Calculated properties

Task: estimate the DFT (PBE) result for a sheet of Sn3GeN2Br2.
Answer: mixing energy relative to isostructural Sn2NBr and Ge2NBr sheets 3.836 meV per atom

Q: What does DFT (PBE) give for a neutral N-site vacancy (site 6 of 6) in GaAl5N6 (No. 8) (36-site supercell)?
A: The total spin magnetic moment of the cell is 1 μB and the maximum local spin moment is 0.043 μB.

Task: estimate the r²SCAN+rVV10 result for Ni2SiGe (Pmc21).
Answer: density of states within about 0.2 eV of the Fermi energy 0.242 states/eV per atom

Q: What does rev-vdW-DF2 give for Ir2Pd (I4/mmm)?
A: The density of states within about 0.4 eV of the Fermi energy is 1.224 states/eV per atom.

Q: What does PBE+D3(BJ) give for tetragonal BiOI (No. 129)?
A: The formation enthalpy is -1.18 eV/atom.

Q: What does DFT (PBEsol) give for a neutral Ga-on-As antisite (next to 1 Al and 3 Ga) in Ga2AlAs3 (Cm) (30-atom cell)?
A: The mean radial displacement of the defect's first coordination shell (positive outward) is -0.006 angstrom and the largest displacement of a host atom is 0.048 angstrom.

Task: estimate the DFT (PBE) result for neutral antisite S on the Mo sublattice in NbMoS2Se2 (No. 156) (24-site supercell) (remark: doubtful).
Answer: density of states within about 0.4 eV of the Fermi energy 0.553 states/eV per atom

Task: estimate the optB88-vdW result for a two-dimensional (2D) nanosheet of 2H-SnS2 (1-layer slab).
Answer: ionization energy 6.85 eV
When SnS2 (P-3m1) is measured, the ionisation energy is 6.44 eV (single crystal, 300 K, slight surface contamination, possible band bending, XPS).

Task: estimate the DFT (PBEsol) result for the (100) facet of PtAuSn8 (No. 21) (6.4 Å thin film) (remark: doubtful: the cells may differ in a second way, such as a distortion that only some of them made, so their differences needn't come from the stated change).
Answer: density of states within about 0.2 eV of the Fermi energy 0.346 states/eV per atom

Q: What does DFT (PBEsol) give for As substituting for C (site 1 of 5) in SnSi4C5 (P3m1) (1 in 20)?
A: The computed occupied-unoccupied gap is 0.000 eV.

Task: estimate the DFT (PBEsol) result for a (11-20)-oriented slab of KBiS2 (~10 Å thick, outermost K replaced by Na).
Answer: computed bandgap 1.07 eV

Task: estimate the DFT (r2SCAN) result for MgZn3S3Se (No. 6) (remark: doubtful).
Answer: hole effective mass (harmonic mean over directions) 0.443 m₀